Calculated properties

| formula | space group | case | functional | remark | result |
|---|---|---|---|---|---|
| tetragonal BiNi3 | I4/mmm, No. 139 | - | PET-OMat-S (machine-learned potential) | - | second-order elastic constant C44 40.15 GPa; νH 0.387; aggregate compressional wave velocity VP 4.082 km s⁻¹; S-wave velocity of the polycrystalline material 1.752 km s⁻¹; ΘD (elastic) 244.8 K |
| monoclinic Y5LaAs6 | C2/m, No. 12 | biaxial ε∥ = -1%, (010) plane | r²SCAN | - | unit cell dimension a 7.143 angstrom; cell length b 12.57 angstrom; unit-cell parameter c 7.143 angstrom; D_calc 5.673 g cm⁻³; mean distance to the closest neighbouring atom 2.893 angstrom; minimum first-shell distance around As 2.858 angstrom |
| monoclinic AlGaInScAs4 | Pm, No. 6 | pressurized to 0.5 GPa | AM05 | - | orientationally averaged effective hole mass (harmonic average) 0.147 m_0 |
| trigonal WCsSO6 | P312, No. 149 | - | PET-OMat-S (machine-learned potential) | - | second-order elastic constant C44 12.43 GPa; νH 0.333; aggregate compressional wave velocity VP 4.334 km s⁻¹; S-wave velocity of the polycrystalline material 2.167 km s⁻¹; ΘD (elastic) 284.9 K |
| HfRhIn5 | P4/mmm | - | HSE06 | - | second-order elastic constant C33 152.2 GPa; second-order elastic constant C44 31.76 GPa; νH 0.325; aggregate compressional wave velocity VP 3.906 km s⁻¹; S-wave velocity of the polycrystalline material 1.989 km s⁻¹; ΘD (elastic) 238.6 K |
| orthorhombic Sn2IrMg | Cmcm, No. 63 | uniaxial strain ε = +1.5% along [001] | r²SCAN | - | calculated electronic band gap 0.00 eV |
| triclinic SnPtSe3 | P1, No. 1 | ordered variant in Cm | r2SCAN+rVV10 | - | cell volume per atom 23.8 Å3/atom |
| trigonal Tl2Se | P-3m1, No. 164 | fixed In2Se cell | PBEsol | doubtful | mean magnitude of the group velocity on the Fermi surface 8.951 10⁵ m/s |
| orthorhombic HgSrF4 | Cmcm, No. 63 | - | HSE06 | - | calculated lowest direct bandgap 3.418 eV |
| orthorhombic HgCdS2 | Pna21, No. 33 | under biaxial strain of +1.5% in the (001) plane, other dimensions fixed | mTASK | - | orientationally averaged effective hole mass (harmonic average) 0.356 m_0 |
| tetragonal WZrO4 | I41/amd, No. 141 | - | PBEsol | - | bulk elastic modulus 287 GPa |
| trigonal SnAl2Rh2 | P-3m1, No. 164 | - | LDA (VWN) | - | mean density of states in a window of roughly ±0.2 eV centred on EF 0.442 states/eV per atom |